r2SCAN+rVV10+SOC gives PbGeBr4 (space group P2/m) a formation energy from the elements of -0.93 eV per atom.
rev-vdW-DF2 gives AuS2Cl (space group C2221) (+1% uniaxial strain along [100]) a theoretical energy gap of 1.03 eV.
GW (G0W0@PBE) predicts that CsAlAsH (space group #156) (biaxially strained by +0.8% in the (0001) plane) has a theoretical smallest valence-to-conduction band gap at the same k-point of 2.648 eV.
HSE06 predicts that In4Ga3AlAs8 (space group #115) (uniaxially strained by -1.5% along [110]) has a theoretical energy gap of 0.85 eV.